We ran harmonic transition-state theory on optB88-vdW//rev-vdW-DF2 on the reaction Si(CH3)2(OCH(CH2N(CH3)2)(CH3))* → dmap* + Si(CH3)2* on Cu(111) (dmap: 1-dimethylamino-2-propoxide) (remark: the same calculation in rev-vdW-DF2 missed its lab check on barriers) and found that its log10 of the forward rate constant in s⁻¹ (200 °C) is 1.1, its log10 of the forward rate constant in s⁻¹ (300 °C) is 3.2, its log10 of the forward rate constant in s⁻¹ (400 °C) is 4.8 and its log10 of the backward rate constant in s⁻¹ (300 °C, per site at unit coverages) is 9.0.
When a surface Si atom (bonded to 4 N; 2.8 Å below the surface's top heavy atom; one of 9 alike) of β-Si3N4(0001) (6.0 OH/nm², 6.0 NH/nm²) is calculated with HSE06 ΔSCF on r2SCAN+rVV10 geometries (remark: its lab check passed, but had no case like this; the surface is metastable, as it has a lower form), the core-level Si 2p3/2 binding energy (from the vacuum level, calibrated to one measured line) is 107.29 eV.
When the surface reaction CNH_ads → CN_ads + H_ads on CoSi2(110), Co/Si termination is calculated with harmonic transition-state theory on r2SCAN+rVV10//rev-vdW-DF2 (remark: the same calculation in rev-vdW-DF2 missed its lab check on barriers), the log10 of the forward rate constant in s⁻¹ (200 °C) is 7.0, the log10 of the forward rate constant in s⁻¹ (300 °C) is 7.9, the log10 of the forward rate constant in s⁻¹ (400 °C) is 8.6 and the log10 of the backward rate constant in s⁻¹ (300 °C, per site at unit coverages) is 6.9.
We ran HSE06 on r2SCAN geometries on a Zn atom (neighbours O at 1.90, 1.98, 1.98 and 2.05 Å; nearest metal Zn at 2.93 Å; 2.38 Å from the defect) at interstitial H (charge 0; as H on metal; nearest metals Zn at 1.8 Å, Zn at 2.4 Å, Zn at 2.4 Å, Zn at 2.7 Å and Zn at 3.1 Å) in In-Ga-Zn oxide (amorphous, 1:1:2 metal atomic ratio) (remark: a learned potential made the glass; the isotropic part lacks core polarization; this form is never the stable one in HSE06) and found that its isotropic ⁶⁷Zn hyperfine coupling is -14.1 MHz, its principal ⁶⁷Zn hyperfine value (smallest in size) is -11.8 MHz, its principal ⁶⁷Zn hyperfine value (middle in size) is -14.2 MHz and its principal ⁶⁷Zn hyperfine value (largest in size) is -16.4 MHz.
We ran PBEsol on layered hexagonal AlN co-doped with 12.5 cat% Zn and 12.5 cat% Zr, held flat (stress-free, Al36Zn6Zr6N48 SQS supercell, one configuration) (remark: not checked against measurements) and found that its energy relative to the wurtzite phase is 135.8 meV per formula unit.
When interstitial boron just below the molybdenum (110) surface (1.8 boron atoms per nm², in the most stable of the sites lying up to 2.15 Å under the surface) is calculated with r2SCAN+rVV10 on rescaled rev-vdW-DF2 geometries (remark: the same calculation in rev-vdW-DF2 missed its lab check on pure metals), the absorption energy (B taken from gaseous BH3 minus 3/2 H2, negative if exothermic) is -0.32 eV and the energy relative to B on the surface is 0.67 eV.
We ran ωB97M-V//ωB97X-D3(BJ) on the gas-phase dissociation PbMe → Pb + CH3 (remark: not checked against measurements; an atom's spin-orbit lowering may be too small) and found that its bond dissociation energy at 0 K is 1.62 eV.
We ran r2SCAN on a near-interface O vacancy with H incorporated in an amorphous Al2O3/bixbyite In2O3(001) stack (distance to interface 1: 2.4 Å, bixbyite In2O3 side) (remark: one site in one model; the passivant doesn't stay bonded at the defect; its depth differs with its charge; not checked against measurements) and found that its passivation reaction energy (negative if exothermic) exchanging atoms with H2 molecules (Fermi level at mid-gap of bixbyite In2O3) is -1.09 eV.